First-principles data

formula  space group  case  functional  remark  formation enthalpy [eV]
trigonal TaMoSSe3  P3m1  neutral H interstitial defect, 24-site supercell, all Δμ = 0 relative to the elemental phases  LAK  doubtful: it includes the strain energy of another functional's geometry  -0.6
trigonal Ge7C  P3m1  neutral Ge-site vacancy (site 7 of 7), supercell of 32 atoms, under germanium-rich conditions  MACE-MPA-0 (machine-learned potential)  -  1.5
monoclinic SiGe2N4  P2_1/m  neutral Ge-site vacancy (site 2 of 2), 28-site supercell, all Δμ = 0 relative to the elemental phases  AM05  doubtful: it includes the strain energy of another functional's geometry  9.0
hexagonal CrMoCN  P-6m2  neutral antisite C on the N sublattice, 32-site supercell, all Δμ = 0 relative to the elemental phases  PET-OMAD-S (machine-learned potential)  -  1.1